Computed values

O$_{10}$U$_{2}$Y$_{3}$ (space group C2/m, #12) | r²SCAN+U | mean atomic volume 12.6 Å³/atom
ordered Ag$_{5}$Ge$_{0.125}$Si$_{0.875}$O$_{4}$ (space group Cm, #8) | r²SCANh | mean atomic volume 14.2 Å³/atom
K$_{2}$Se$_{4}$Zn$_{3}$ (space group Ibam, #72) | r²SCAN+rVV10 | mean atomic volume 25.1 Å³/atom
Au$_{2}$MgTi (space group Fm$\bar{3}$m, #225) | DFT (r2SCAN) | mean atomic volume 17.1 Å³/atom
Ag2MgSnS4 (space group I-4) | r²SCAN+rVV10 | mean atomic volume 23.6 Å³/atom
SrPd2Al9 (space group I41/amd) | DFT (r2SCAN) | mean atomic volume 17.4 Å³/atom
K$_{2}$Se$_{3}$Sn (space group P2$_{1}$/c, #14) | DFT (r2SCAN) | mean atomic volume 35.4 Å³/atom
BPd$_{6}$ (space group C2/c, #15) | DFT (PBEsol) | mean atomic volume 13.7 Å³/atom